NiBa$_{2}$N$_{2}$ in No. 139 by r²SCAN → first-order pressure coefficient of the electronic gap -21.7 meV/GPa, calculated volumetric deformation potential of the energy gap 1.39 eV, calculated direct-gap volume deformation potential a$_{V}$ 1.71 eV, normalized volume derivative of the magnetic moment, (V/M)(dM/dV) 0.22, modulus of hydrostatic compression 64.1 GPa